{"formula": "second transition state in the aqueous cleavage of the P-O bond of PO(OH)2-OPO(OH)2 (a cluster model of phosphosilicate glass) by HF2⁻", "case": "3 further explicit waters, etchant at 1 mol/L, associative path; at this point: H transfer", "xc": "B3LYP-D4/C-PCM", "P-O distance (bond to the leaving group) [Å]": 1.753, "magnitude of the imaginary frequency [cm-1]": 674}
{"formula": "gaseous PO2I⁻", "case": "doublet, anion of: iododioxophosphorus", "xc": "ωB97X-D3(BJ)", "P-O distance (center to ligand) [Å]": 1.486, "P-I distance [Å]": 2.653, "I-P-O angle [degrees]": 107, "O-P-O angle [degrees]": 125}